Calculations on MgPd4Zn3 (space group P4/mmm) with r²SCAN+SOC yield a density of states within about 0.2 eV of the Fermi energy of 0.215 states/eV per atom.

With HSE06, we obtain for GaNi₄SbSn₂ (space group I4/mmm) (remark: doubtful: the k-mesh, or the interpolation on it, may be too coarse) a density of states within about 0.2 eV of the Fermi energy of 0.529 states/eV per atom.

Calculations on RuTa₅ (space group C2/m) (-1.5% (001) biaxial strain, out-of-plane dimension fixed) with WC yield a density of states within about 0.2 eV of the Fermi energy of 0.676 states/eV per atom.

With HSE06, we obtain for hexagonal tantalum diboride (-1.5% uniaxial strain parallel to [0001]) a density of states within about 0.2 eV of the Fermi energy of 0.272 states/eV per atom and an average v_F of 10.62 10⁵ m/s.

Calculations on AlMo₄Ti (space group C2/m) with LDA yield a density of states within about 0.2 eV of the Fermi energy of 0.822 states/eV per atom.

With r²SCAN+rVV10, we obtain for Re₂SSeTe₂ (space group P3m1) a density of states within about 0.2 eV of the Fermi energy of 0.853 states/eV per atom.

With r2SCAN, we obtain for PPt (space group R3̄m) a density of states within about 0.2 eV of the Fermi energy of 0.488 states/eV per atom and an average v_F of 6.639 10⁵ m/s.

Calculations on C₃Si₅ (space group P4̄m2) with WC (remark: doubtful) yield a density of states within about 0.2 eV of the Fermi energy of 0.241 states/eV per atom.

Calculations on V2CO (space group P63/mmc) (+1.2% shear strain between [0001] and [1-100]) with PBEsol yield a density of states within about 0.2 eV of the Fermi energy of 0.616 states/eV per atom, an E_strained − E_unstrained of 0.399 meV atom⁻¹ and a shear stress of 1.164 GPa.

Calculations on Cd₂Fe₃Sn (space group P4/mmm) (cell parameters taken from Fe₃GaCd₂) with r2SCAN yield a density of states within about 0.2 eV of the Fermi energy of 0.526 states/eV per atom, a spin polarization near the Fermi level of -44.59 %, a highest spin magnetic moment among all atomic sites of 2.943 μ_B and an orbital moment m_orb of the most strongly magnetic element of 0.048 μ_B.

Calculations on Pd₆ScTi (space group P4/mmm) ((001) plane strained biaxially by -1%) with PBEsol (remark: doubtful) yield a density of states within about 0.2 eV of the Fermi energy of 0.494 states/eV per atom.

Calculations on TaTi3P4 (space group C2) (at 4 GPa) with BEEF-vdW yield a density of states within about 0.2 eV of the Fermi energy of 0.943 states/eV per atom.

Calculations on NbPd₆Ta (space group P6̄m2) with HSEsol+SOC yield a density of states within about 0.2 eV of the Fermi energy of 0.384 states/eV per atom.

Calculations on Ga₂TiZn (space group P4/mmm) with r2SCAN yield a density of states within about 0.2 eV of the Fermi energy of 0.258 states/eV per atom, an average v_F of 7.317 10⁵ m/s, a Hill shear modulus of 75.36 GPa, a Young's modulus (Voigt–Reuss–Hill average) of 186.1 GPa, an elastic constant C11 of 217.7 GPa and an elastic constant C12 of 63.84 GPa.

Calculations on Ag₇Bi₃ (space group C2/m) (cell parameters taken from Ag₇In₃) with PBEsol yield a density of states within about 0.2 eV of the Fermi energy of 0.301 states/eV per atom.

Calculations on AgHgPd₂ (space group Fm3̄m) with LDA yield a density of states within about 0.2 eV of the Fermi energy of 0.264 states/eV per atom and an average v_F of 8.210 10⁵ m/s.